Computed values

r2SCAN+rVV10 run on Sc6IrCo5 (Cmmm) finished: magnetic moment per atom = 0.11 μ_B/atom
AM05 run on monoclinic Mg3Ni4P4 (C2/m) finished: DOS within ~0.4 eV of EF = 0.423 states/eV per atom
r2SCAN+D3(BJ)-ATM run on CrB-type NbB finished: formation enthalpy = -0.87 eV/atom
PBEsol run on triclinic Al4GaN3As2 (P1) (remark: doubtful) finished: orientationally averaged effective hole mass (harmonic average) = 1.458 mₑ
r²SCAN run on rhombohedral Ga2Al5As4Sb3 (R3m), neutral antimony-on-arsenic antisite defect (Sb_As) (site 1 of 4), 42-atom supercell finished: theoretical largest Eg near the Fermi energy = 0.527 eV, theoretical occupied-unoccupied gap = 0.527 eV
HISS+SOC run on orthorhombic CsMnO4 (Pnma), (001) surface, 4.0 Å film finished: theoretical electronic band gap = 4.28 eV
HLE17 run on tetragonal MgZrRuRh (P4mm) finished: DOS within ~0.4 eV of EF = 0.412 states/eV per atom
AM05 run on high-pressure clinoenstatite (MgSiO3), carbon-on-oxygen substitution (C_O) (4-fold site), doped with 4.17% carbon finished: theoretical occupied-unoccupied gap = 1.467 eV